| Compound | Space group | Case | Method | Result |
|---|---|---|---|---|
| Sn₂Ge₃Si₃ | Cm, no. 8 | [100] axis strained uniaxially by +1% | DFT (PBEsol) | first-shell Ge bond distance (max.) 2.629 Å; average strain perpendicular to the loading direction -0.181 % |
| vacancy-ordered double perovskite potassium hexabromostannate | Fm3̄m, no. 225 | - | r2SCAN meta-GGA | volume 33.4 Å3/atom |